DFT results

compound & system & method & remark & Cartesian spring constant between the bonded atoms along the internuclear axis [eV/Å²] & share of the assigned vibration in the band [%] \\
\hline
AlN(10-10) passivated with one NH$_{2}$ group on every outermost Al and one H atom on every outermost N & band of the Al-N stretch of NH2 bonded to Al (mixed with the motion of the slab's own bonds; one mode per cell) at the reacting site after the step N-H* + HfCl4 → N-HfCl3* + HCl, 0.9 nm² cell & r2SCAN+rVV10 & noisy force constants; the product may have lower forms & 16.1 & 73 \\